First-principles data

When TaNbO4F2 (Pmmm) (3 + 3 superlattice) is calculated with PBEsol (remark: doubtful), the hole mass (harmonic mean over directions) is 1.732 m_e.

When Mg2CdZnSe2S2 (Cm) (4 + 4 superlattice) is calculated with PBEsol, the hole mass (harmonic mean over directions) is 0.592 m_e.

When Ga₃Al₃P₂As₂Sb₂ (Pm) ((1,1) superlattice) is calculated with PBEsol, the hole mass (harmonic mean over directions) is 0.182 m_e.

When SnTiBiLiO₆ (R3) ((1,1) superlattice) is calculated with PBEsol, the hole mass (harmonic mean over directions) is 1.386 m_e and the highest zone-centre vibration of the computed cell is 742.0 cm⁻¹.

We ran mBJ on Mg2ZnCdTe4 (P-4m2) (1 + 1 superlattice) and found that its hole mass (harmonic mean over directions) is 0.428 m_e.

When InCsCl₃ (Fm3̄m) is calculated with SCAN, the hole mass (harmonic mean over directions) is 0.711 m_e.

We ran MS2 on SnCs₂Br₃Cl₃ (R3m) ((1,1) superlattice) (remark: doubtful) and found that its hole mass (harmonic mean over directions) is 1.293 m_e.

When PbCdCs₂F₆ (Fm3̄m) ((1,1) superlattice) is calculated with PBE, the hole mass (harmonic mean over directions) is 0.858 m_e.